| compound | symmetry | system | theory | result |
|---|---|---|---|---|
| FeB-type titanium monosilicide | - | +0.5% biaxial strain in the (001) plane | BEEF-vdW | density of states N(E) averaged over approximately EF ± 0.2 eV 0.315 states/eV per atom; energy relative to the unstrained structure 0.593 meV atom⁻¹; mean in-plane stress σ∥ (positive = tensile) 1.574 GPa |
| ZrNi2Si2 | I4/mmm | +2.4% biaxial strain in the (001) plane, other dimensions held | WC | density of states N(E) averaged over approximately EF ± 0.2 eV 0.566 states/eV per atom |